## CdSn4Se5 in R-3m
DFT-PBEsol results
average volume per atom: 26 Å³ per atom